Computed values

compound & symmetry & method & remark & result & observed \\
\hline
wurtzite-derived BeSiN2 & - & r²SCAN & - & density 3.24 g/cm3; E_hull (compound itself excluded from the hull) -143 meV/atom; cohesive energy per atom 5.91 eV per atom & density 3.24 g/cm³ (298 K, X-ray) \\
Sm2Mg3Zn & R-3m & r²SCAN & 4f moments left out & total magnetic moment per atom 0.00 μB per atom & - \\